{"compound": "Sn4CuPt3Ba2", "space_group": "P-4m2, tetragonal", "system": "at 0.5 GPa", "method": "DFT (r2SCAN)", "volume [Å³ per atom]": 24.0}
{"compound": "C5H8Cl8V2O5", "space_group": "P2_1/c, monoclinic", "method": "DFT (LDA)", "hole mass (harmonic mean over directions) [m_e]": 5.493}
{"compound": "CuCo5", "space_group": "P2/m, monoclinic", "system": "-1.5% biaxial strain parallel to (010)", "method": "TPSS", "density of states within about 0.2 eV of the Fermi level [states/eV per atom]": 0.964, "spin polarisation near the Fermi level [%]": -68.14, "largest spin moment on one atom [μB]": 1.620}
{"compound": "AlGaNSb", "space_group": "Cm, monoclinic", "system": "Cm ordering, 58% unlike pairs", "method": "DFT (r2SCAN)", "volume [Å³ per atom]": 18.3}
{"compound": "HfCs2F4I2", "space_group": "I4/mmm, tetragonal", "method": "DFT (LDA)", "formation energy [eV per atom]": -2.96}
{"compound": "Ta2Se5", "space_group": "Pmmn, orthorhombic", "system": "-2% biaxial strain parallel to (001)", "method": "rVV10", "hole mass (harmonic mean over directions) [m_e]": 0.543, "energy relative to the unstrained cell [meV/atom]": 4.532, "mean in-plane stress, positive in tension [GPa]": -1.126}
{"compound": "Sn2Pd5", "space_group": "P4/mmm, tetragonal", "method": "DFT (r2SCAN)", "volume [Å³ per atom]": 17.3}
{"compound": "Ni2Cu4SiGeO10", "space_group": "Cm, monoclinic", "system": "+0.75% uniaxial deformation along [001]", "method": "DFT-PBEsol", "remark": "doubtful", "energy relative to the unstrained cell [meV/atom]": 0.362, "uniaxial stress, positive in tension [GPa]": 1.318}
{"compound": "FeScC2", "space_group": "Amm2, orthorhombic", "method": "WC", "remark": "doubtful: it includes the strain energy of another functional's geometry", "formation energy [eV per atom]": -0.35}
{"compound": "LiNGeO", "space_group": "R-3, rhombohedral", "method": "hybrid DFT (HSE06)", "volume [Å³ per atom]": 13.5}
{"compound": "C4H8N10O8", "space_group": "P-1, triclinic", "system": "biaxially strained by +1.6% in the (010) plane, cell otherwise fixed", "method": "rVV10", "energy relative to the unstrained cell [meV/atom]": 0.726, "mean in-plane stress, positive in tension [GPa]": 0.719}
{"compound": "LuFeSi", "space_group": "I4/mmm", "method": "PET-OMat-S (machine-learned potential)", "shear modulus (Hill average) [GPa]": 59.36, "Young's modulus (Hill average) [GPa]": 149.0, "energy relative to the Pnma structure [meV/atom]": 13.06, "Poisson's ratio (Hill average)": 0.255, "longitudinal speed of sound in a polycrystal [km/s]": 4.612, "transverse speed of sound in a polycrystal [km/s]": 2.643}